Simulation summary

FeNi2Te4 [C2/m, no. 12], +1% biaxial strain in the (001) plane by r²SCAN -> distance from Fe to its farthest first-shell neighbor 2.827 Å, strain along the (001) plane normal -0.678 %